In3P2As [Imm2, #44], (010) slab, 19.2 Å slab
functional: PBE+D3(BJ)
ionization energy: 5.01 eV

zinc-blende gallium nitride [F-43m, #216], (110) slab, 6.4 Å slab
functional: MS2
ionization energy: 5.94 eV
experiment: GaN (P63mc): ionisation energy 7.5 eV (p-type; sum of electron affinity and band gap)

Ga3AsP2 [Cmc21, #36], (100) slab, 17.5 Å slab
functional: DFT (PBEsol)
ionization energy: 5.11 eV

marcasite FeTe2 [Pnnm], (001) surface, 7.7 Å film
functional: DFT (r2SCAN)
remark: doubtful
ionization energy: 4.87 eV

scheelite-type strontium molybdate, (001) slab, 6.1 Å slab
functional: DFT (r2SCAN)
ionization energy: 7.29 eV

B2Te5 [I4/m, #87], (100) slab, 8.0 Å slab
functional: DFT (PBEsol)
ionization energy: 4.97 eV

YLiSi [P-62m, #189], (10-10) slab, 6.0 Å slab
functional: optB88-vdW
ionization energy: 3.25 eV

GaAlN2 [R3m], (11-20) surface, 9.4 Å film
functional: DFT (PBEsol)
ionization energy: 5.74 eV

MgSiN2 [P3m1], (11-20) surface, 7.7 Å film
functional: DFT (PBEsol)
ionization energy: 4.80 eV

HAlSO, two-dimensional (2D) nanosheet
functional: DFT (PBE)
ionization energy: 5.73 eV

molybdenum sulfide selenide (MoSeS) [C2/m, #12], two-dimensional (2D) nanosheet, layer count 2
functional: r2SCAN+rVV10
ionization energy: 5.46 eV

boron antimonide (BSb), (110) surface slab, approximately 8 Å thick, with P on the outermost Sb sites
functional: DFT (r2SCAN)
ionization energy: 5.01 eV